Calculated properties

| compound | symmetry | method | result |
|---|---|---|---|
| Ag2MgSiSeS3 | Cm | r2SCAN meta-GGA | ρ_calc 4.09 g/cm^3; E_compound − E_competing phases 56 meV per atom; cohesion energy 3.66 eV atom⁻¹ |
| V8Mo4Cr | C2/m | r2SCAN meta-GGA | ρ_calc 7.83 g/cm^3; E_compound − E_competing phases 31 meV per atom; cohesion energy 4.94 eV atom⁻¹; electronic DOS g(E_F) 1.03 per eV per atom |
| Y4Mg3Ir2 | P2/m | DFT-LDA | ρ_calc 6.39 g/cm^3; E_compound − E_competing phases 36 meV per atom; electronic DOS g(E_F) 0.71 per eV per atom |
| strontium metatantalate (SrTa2O6) | C2/c | r2SCAN+rVV10 | ρ_calc 7.91 g/cm^3; E_compound − E_competing phases 93 meV per atom; cohesion energy 7.22 eV atom⁻¹ |
| Hf3Sn | Cmcm | r2SCAN meta-GGA | ρ_calc 12.66 g/cm^3; cohesion energy 5.84 eV atom⁻¹; electronic DOS g(E_F) 0.615 per eV per atom |
| Sc4Mg3Fe | Im-3m | r2SCAN meta-GGA | ρ_calc 2.95 g/cm^3; E_compound − E_competing phases 117 meV per atom; cohesion energy 3.18 eV atom⁻¹; electronic DOS g(E_F) 1.11 per eV per atom |
| TiW | Pm-3m | r2SCAN meta-GGA | ρ_calc 12.15 g/cm^3; cohesion energy 6.19 eV atom⁻¹; electronic DOS g(E_F) 1.71 per eV per atom |
| SrCaZn | P4/nmm | r2SCAN meta-GGA | ρ_calc 3.17 g/cm^3; E_compound − E_competing phases 27 meV per atom; cohesion energy 1.92 eV atom⁻¹; electronic DOS g(E_F) 0.85 per eV per atom |
| LiHg3 | P63/mmc | r2SCAN meta-GGA | ρ_calc 11.76 g/cm^3; E_compound − E_competing phases 7 meV per atom; cohesion energy 0.95 eV atom⁻¹; electronic DOS g(E_F) 0.27 per eV per atom |
| CsFeO2 | Fd-3m | r2SCAN+U | ρ_calc 4.71 g/cm^3; E_compound − E_competing phases 23 meV per atom |
| Cu6SnWSe8 | F-43m | r2SCAN meta-GGA | ρ_calc 6.07 g/cm^3; E_compound − E_competing phases -25 meV per atom; cohesion energy 3.80 eV atom⁻¹ |
| Sc2GeTe4 | C2/m | r2SCAN meta-GGA | ρ_calc 5.33 g/cm^3; E_compound − E_competing phases 49 meV per atom; cohesion energy 4.00 eV atom⁻¹ |